DFT-r2SCAN predicts that AgSeF5 (Cc) has a mean net atomic charge of Ag from Bader analysis of 0.85 e, a mean net atomic charge of Se from Bader analysis of 2.42 e and a mean net atomic charge of F from Bader analysis of -0.65 e. r2SCAN+U+rVV10 predicts that InNiCsCl6 (P312) has an effective mass of electrons of 34.00 mₑ. DFT-r2SCAN predicts that In5CuPtLa (Imm2) has a lightness (L*) of 84, a color coordinate a* of 0.00, a colour coordinate b* of 2 and a colour coordinate C* (CIELAB) of 2. DFT-r2SCAN predicts that SnIrHo (P-62m) has a stiffness matrix element C11 of 205 GPa, a stiffness matrix element C12 of 94.4 GPa, a stiffness matrix element C13 of 116 GPa, a stiffness matrix element C33 of 144 GPa and a stiffness matrix element C44 of 61.6 GPa.